formula; symmetry; method; electron effective mass [electron masses]
BAl2N2As; P3m1; WC; 0.27